transition-state theory on optB88-vdW//r²SCAN+rVV10 gives the reaction [C2H5O]* + MoF6 → F* + [C2H5O]MoF5 at a full inhibitor layer of ethanol (bound by EtOH → C2H5O* + ½ H2; 6.7 per nm²) on clean TiN(100) (1.78 nm² supercell, gas pressure 10 Pa) (remark: not checked against measurements; each molecule is taken to wait as the bound ion; from a constrained structure, not a true saddle; with estimated vibrations) a log10 of the probability of reaction per gas-surface collision at 400 °C of -5.4.
transition-state theory with Eckart tunneling on ωB97M-V//ωB97X-D3(BJ) gives the gas-phase reaction CoCp(CO) + C6H5OH → CoH(OC6H5)Cp(CO) (second reactant: a molecular model of a phenolic hydroxyl; surface modeled: an oxidised carbon mask, or a resist) (remark: not checked against measurements; needs a change of spin, so may be far slower) a base-10 logarithm of the high-pressure-limit probability of reaction per collision on the singlet potential energy surface at 100 °C of -19.8, a base-10 logarithm of the high-pressure-limit probability of reaction per collision on the singlet potential energy surface at 200 °C of -17.2, a base-10 logarithm of the high-pressure-limit probability of reaction per collision on the singlet potential energy surface at 300 °C of -15.5 and a base-10 logarithm of the high-pressure-limit probability of reaction per collision on the singlet potential energy surface at 400 °C of -14.3.
transition-state theory on optB88-vdW//r²SCAN+rVV10 predicts that the reaction Mo(C6H6)2 → Mo(C6H6)* + C6H6 on amorphous HfO₂ surface bearing 6.7 OH groups per nm² (1.19 nm² supercell, gas pressure 10 Pa) (remark: r2SCAN+rVV10 missed its lab check on sticking probabilities; a lower path may exist; a structure isn't fully relaxed; one patch of a glass that a learned potential made; the saddle covers only part of the step; the saddle may be that of another motion) has a log10 of the probability of reaction per gas-surface collision at 250 °C of -8.3.
transition-state theory on optB88-vdW//r²SCAN+rVV10 predicts that the reaction O-H* + RuCp2 → O-Ru(C5H5)* + CpH (RuCp2 = bis(cyclopentadienyl)ruthenium) on amorphous SiO₂ surface bearing 4.1 OH groups per nm² (1.45 nm² supercell, gas pressure 10 Pa) (remark: r2SCAN+rVV10 missed its lab check on sticking probabilities; one patch of a glass that a learned potential made; the reference surface relaxed to a lower form; the slab has a lower form) has a log10 of the probability of reaction per gas-surface collision at 250 °C of -11.6.
transition-state theory with Eckart tunneling on ωB97M-V//ωB97X-D3(BJ) predicts that the gas-phase protolysis RhCp(CO)2 + HI → RhI(CO)2 + CpH (remark: this method missed its lab check on rates) has a log10 of the fraction of collisions leading to reaction at 100 °C (high-pressure limit) of -17.4, a log10 of the fraction of collisions leading to reaction at 200 °C (high-pressure limit) of -14.7, a log10 of the fraction of collisions leading to reaction at 300 °C (high-pressure limit) of -13.0 and a log10 of the fraction of collisions leading to reaction at 400 °C (high-pressure limit) of -11.7.
transition-state theory with Eckart tunneling on ωB97M-V//ωB97X-D3(BJ) predicts that the gas-phase abstraction Pt(CH3)2(CO)2 + H → Pt(CH2)(CH3)(CO)2 + H2 (remark: not checked against measurements) has a log10 of the fraction of collisions leading to reaction at 100 °C (high-pressure limit) of -6.1, a log10 of the fraction of collisions leading to reaction at 200 °C (high-pressure limit) of -5.3, a log10 of the fraction of collisions leading to reaction at 300 °C (high-pressure limit) of -4.8 and a log10 of the fraction of collisions leading to reaction at 400 °C (high-pressure limit) of -4.4.
transition-state theory on rev-vdW-DF2//r²SCAN+rVV10 predicts that the reaction [C4H9S]* + MoO2Cl2 → Cl* + [C4H9S]MoO2Cl at a full inhibitor layer of butanethiol (bound by BuSH + OH* → C4H9S* + H2O; 2.7 per nm²) on amorphous TiO₂ surface bearing 4.1 OH groups per nm² (1.46 nm² supercell, gas pressure 10 Pa) (remark: not checked against measurements; no saddle was found; one patch of a glass that a learned potential made; the products lie above the transition state; with estimated vibrations) has a log10 of the probability of reaction per gas-surface collision at 400 °C of 0.0.
transition-state theory on ωB97M-V//r²SCAN+rVV10 gives the reaction OH* + BuSH → SBu* + H2O (BuSH = butanethiol) on wurtzite-phase ZnO(0001) hydroxylated to a coverage of 5.6 bridge-bonded OH per nm² (1.08 nm² supercell, gas pressure 10 Pa) (remark: r2SCAN+rVV10 missed its lab check on sticking probabilities; an upper limit; no saddle was found; the polar slab has an unscreened field; with estimated vibrations) a log10 of the probability of reaction per gas-surface collision at 250 °C of 0.0.
transition-state theory on rev-vdW-DF2//r²SCAN+rVV10 predicts that the reaction Hf(NMe2)4 → C8H23HfN4* + H* (by C-H scission; Hf(NMe2)4 = tetrakis(dimethylamido)hafnium) at a full inhibitor layer of CF3COOH (bound by CF3COOH → C2OF3* + O* + ½ H2; 3.4 per nm²), less one molecule per cell, on bare W(110) surface (1.48 nm² supercell, gas pressure 10 Pa) (remark: not checked against measurements; with estimated vibrations) has a log10 of the probability of reaction per gas-surface collision at 250 °C of -0.2.
transition-state theory with Eckart tunneling on ωB97M-V//ωB97X-D3(BJ) predicts that the gas-phase oxidative addition Mo(C6H6)(CO)2 + NH3 → MoH(C6H6)(NH2)(CO)2 (remark: this method missed its lab check on rates; may be far slower at low pressure; the pair may be trapped as a complex) has a log10 of the fraction of collisions leading to reaction at 100 °C (high-pressure limit) of -10.5, a log10 of the fraction of collisions leading to reaction at 200 °C (high-pressure limit) of -9.2, a log10 of the fraction of collisions leading to reaction at 300 °C (high-pressure limit) of -8.3 and a log10 of the fraction of collisions leading to reaction at 400 °C (high-pressure limit) of -7.6.
transition-state theory with Eckart tunneling on ωB97M-V//ωB97X-D3(BJ) gives the protonolysis reaction Al(C₂H₅)₃(g) + HCl(g) → Al(C₂H₅)₂Cl(g) + C₂H₆(g) (remark: this method missed its lab check on rates; overstated, as the saddle lies below the reactants) a log10 of the fraction of collisions leading to reaction at 100 °C (high-pressure limit) of -3.3, a log10 of the fraction of collisions leading to reaction at 200 °C (high-pressure limit) of -3.4, a log10 of the fraction of collisions leading to reaction at 300 °C (high-pressure limit) of -3.5 and a log10 of the fraction of collisions leading to reaction at 400 °C (high-pressure limit) of -3.5.
transition-state theory with Eckart tunneling on ωB97M-V//ωB97X-D3(BJ) gives the gas-phase abstraction Ir(MeCp)(chd) + OH → Ir(cyclo[C(CH2)CHCHCHCH])(chd) + H2O (chd: 1,3-cyclohexadiene) (remark: not checked against measurements) a log10 of the fraction of collisions leading to reaction at 100 °C (high-pressure limit) of -4.1, a log10 of the fraction of collisions leading to reaction at 200 °C (high-pressure limit) of -4.1, a log10 of the fraction of collisions leading to reaction at 300 °C (high-pressure limit) of -4.0 and a log10 of the fraction of collisions leading to reaction at 400 °C (high-pressure limit) of -4.0.
transition-state theory with Eckart tunneling on ωB97M-V//ωB97X-D3(BJ) gives the gas-phase reaction Mo(MeCp)(CO)(NO) + SiH3OH → MoH(OSiH3)(MeCp)(CO)(NO) (second reactant: a molecular model of a lone silanol, in its smallest model; surface modeled: silica) (remark: not checked against measurements; overstated, as the saddle lies below the reactants) a log10 of the fraction of collisions leading to reaction at 100 °C (high-pressure limit) of -4.3, a log10 of the fraction of collisions leading to reaction at 200 °C (high-pressure limit) of -4.7, a log10 of the fraction of collisions leading to reaction at 300 °C (high-pressure limit) of -5.0 and a log10 of the fraction of collisions leading to reaction at 400 °C (high-pressure limit) of -5.1.
transition-state theory on optB88-vdW//r²SCAN+rVV10 predicts that the reaction HfCl4 → HfCl3* + Cl* at a full inhibitor layer of aniline (bound by aniline + OH* → C6H6N* + H2O; 3.8 per nm²), less one molecule per cell, on disordered RuO2 layer on Ru(0001), with 3.8 OH per nm² (a model of ruthenium's native oxide) (1.57 nm² cell, gas at 10 Pa) (remark: not checked against measurements; an upper limit; its electronic state is in doubt; one patch of a glass that a learned potential made; with estimated vibrations) has a log10 of the probability of reaction per gas-surface collision at 250 °C of 0.0.
transition-state theory with Eckart tunneling on ωB97M-V//ωB97X-D3(BJ) predicts that the oxidative addition reaction RhCl(CO) + H₂ → RhH₂Cl(CO) in the gas phase (remark: this method missed its lab check on rates; spin-contaminated; needs a change of spin, so may be far slower; may be far slower at low pressure) has a base-10 logarithm of the high-pressure-limit probability of reaction per collision on the singlet potential energy surface at 100 °C of -2.9, a base-10 logarithm of the high-pressure-limit probability of reaction per collision on the singlet potential energy surface at 200 °C of -2.3, a base-10 logarithm of the high-pressure-limit probability of reaction per collision on the singlet potential energy surface at 300 °C of -1.8 and a base-10 logarithm of the high-pressure-limit probability of reaction per collision on the singlet potential energy surface at 400 °C of -1.5.
transition-state theory on r²SCAN+rVV10 gives the reaction Mo(PhEt)2 → C16H19Mo* + H* (by C-H scission; Mo(PhEt)2 = bis(ethylbenzene)molybdenum) at a full inhibitor layer of (dimethylamino)trimethylsilane (bound by SiMe3(NMe2) → SiC5H14N* + ½ H2; 2.0 per nm²) on bare Mo(110) (1.54 nm² cell, gas at 10 Pa) (remark: not checked against measurements; a structure isn't fully relaxed; an unconfirmed saddle; with estimated vibrations) a log10 of the probability of reaction per gas-surface collision at 250 °C of -8.6.
transition-state theory with Eckart tunneling on ωB97M-V//ωB97X-D3(BJ) gives the gas-phase reaction Si(CH3)3(N(CH3)2) + SiCl(OSiH3)3 → SiCl(CH3)3 + Si(OSiH3)3(N(CH3)2) (second reactant: a molecular model of a chloride; surface modeled: silica) (remark: not checked against measurements; part of the path wasn't followed, so the barrier may be higher) a log10 of the fraction of collisions leading to reaction at 100 °C (high-pressure limit) of -22.6, a log10 of the fraction of collisions leading to reaction at 200 °C (high-pressure limit) of -19.8, a log10 of the fraction of collisions leading to reaction at 300 °C (high-pressure limit) of -18.0 and a log10 of the fraction of collisions leading to reaction at 400 °C (high-pressure limit) of -16.7.
transition-state theory with Eckart tunneling on ωB97M-V//ωB97X-D3(BJ) gives the gas-phase reaction WCl5 + SiH(OSiH3)3 → W(Si(OSiH3)3)Cl4 + HCl (second reactant: a molecular model of a hydride; surface modeled: silica) (remark: not checked against measurements; another of the model's groups binds in the highest saddle, which may lie too low; strong spin-orbit coupling is left out) a log10 of the fraction of collisions leading to reaction at 100 °C (high-pressure limit) of -19.5, a log10 of the fraction of collisions leading to reaction at 200 °C (high-pressure limit) of -16.7, a log10 of the fraction of collisions leading to reaction at 300 °C (high-pressure limit) of -14.8 and a log10 of the fraction of collisions leading to reaction at 400 °C (high-pressure limit) of -13.4.
transition-state theory with Eckart tunneling on ωB97M-V//ωB97X-D3(BJ) gives the gas-phase ligand exchange Pt(MeCp)(CH3)3 + SiH3N(CH3)2 → Pt(N(CH3)2)(MeCp)(CH3)2 + SiH3CH3 (remark: not checked against measurements) a log10 of the fraction of collisions leading to reaction at 100 °C (high-pressure limit) of -34.2, a log10 of the fraction of collisions leading to reaction at 200 °C (high-pressure limit) of -28.7, a log10 of the fraction of collisions leading to reaction at 300 °C (high-pressure limit) of -25.1 and a log10 of the fraction of collisions leading to reaction at 400 °C (high-pressure limit) of -22.5.
transition-state theory with Eckart tunneling on ωB97M-V//ωB97X-D3(BJ) gives the gas-phase silylation HfI4 + SiH4 → Hf(SiH3)I3 + HI (remark: not checked against measurements) a log10 of the fraction of collisions leading to reaction at 100 °C (high-pressure limit) of -30.8, a log10 of the fraction of collisions leading to reaction at 200 °C (high-pressure limit) of -24.9, a log10 of the fraction of collisions leading to reaction at 300 °C (high-pressure limit) of -21.0 and a log10 of the fraction of collisions leading to reaction at 400 °C (high-pressure limit) of -18.2.
transition-state theory with Eckart tunneling on ωB97M-V//ωB97X-D3(BJ) predicts that the gas-phase abstraction Al(CH3CH(CH3)O)(CH3)2 + OH → Al(CH3CH(CH2)O)(CH3)2 + H2O (remark: in ωB97M-V at 300 °C it's limited by collisions, so only an upper bound; overstated, as the saddle lies below the reactants; the pair may be trapped as a complex) has a log10 of the fraction of collisions leading to reaction at 100 °C (high-pressure limit) of 0.0, a log10 of the fraction of collisions leading to reaction at 200 °C (high-pressure limit) of 0.0, a log10 of the fraction of collisions leading to reaction at 300 °C (high-pressure limit) of -0.1 and a log10 of the fraction of collisions leading to reaction at 400 °C (high-pressure limit) of -0.3.
transition-state theory with Eckart tunneling on ωB97M-V//ωB97X-D3(BJ) gives the gas-phase ligand exchange ScCp3 + Al(CH3)3 → Sc(CH3)Cp2 + Al(CH3)2Cp (remark: not checked against measurements; overstated, as the saddle lies below the reactants) a log10 of the fraction of collisions leading to reaction at 100 °C (high-pressure limit) of -5.3, a log10 of the fraction of collisions leading to reaction at 200 °C (high-pressure limit) of -5.1, a log10 of the fraction of collisions leading to reaction at 300 °C (high-pressure limit) of -5.1 and a log10 of the fraction of collisions leading to reaction at 400 °C (high-pressure limit) of -5.1.
transition-state theory on rev-vdW-DF2//r²SCAN+rVV10 gives the reaction [C6H6N]* + Mo(C6H6)2 → [C6H6N]Mo(C6H6)* + C6H6 at a full inhibitor layer of aniline (bound by aniline + OH* → C6H6N* + H2O; 4.5 per nm²) on amorphous Al₂O₃ surface bearing 7.2 OH groups per nm² (1.11 nm² supercell, gas pressure 10 Pa) (remark: not checked against measurements; a higher saddle may lie on the way; a structure isn't fully relaxed; from a constrained structure, not a true saddle; one patch of a glass that a learned potential made; the slab has a lower form; with estimated vibrations) a log10 of the probability of reaction per gas-surface collision at 250 °C of -52.6.
transition-state theory with Eckart tunneling on ωB97M-V//ωB97X-D3(BJ) gives the gas-phase insertion WF6 + SiCl2 → W(SiCl2F)F5 (remark: this method missed its lab check on rates; may be far slower at low pressure) a log10 of the fraction of collisions leading to reaction at 100 °C (high-pressure limit) of -11.3, a log10 of the fraction of collisions leading to reaction at 200 °C (high-pressure limit) of -10.0, a log10 of the fraction of collisions leading to reaction at 300 °C (high-pressure limit) of -9.1 and a log10 of the fraction of collisions leading to reaction at 400 °C (high-pressure limit) of -8.5.